First-principles data

Task: estimate the r2SCAN+rVV10 result for the reaction SiH4(g) → SiH3* + H* (dissociative adsorption; SiH3 goes to the N atom and H to the Ga atom) at two top atoms that face each other across a trough (bare Ga and bare N) on clean GaN(10-10) (1.32 nm² cell).
Answer: interatomic distance of the newly created Si-N bond in the reaction product 1.74 Å and interatomic distance of the newly created H-Ga bond in the reaction product 1.59 Å

Q: What does r2SCAN+rVV10 give for the reaction O-SiMe(NMe2)2* + NH3 → O-SiMe(NH2)(NMe2)* + HNMe2 (co-reactant's ligand exchange; following O-H* + SiMe(NMe2)3 → O-SiMe(NMe2)2* + HNMe2; the grafted Si is bonded to one O of the surface) on α-cristobalite SiO2(101) with a single-silanol surface concentration of 4.9 × 10¹⁴ cm⁻² (simulation cell of area 1.63 nm²)?
A: The Si–N interatomic distance for the new bond in the product structure is 1.74 Å and the H–O interatomic distance for the new bond in the product structure is 0.98 Å.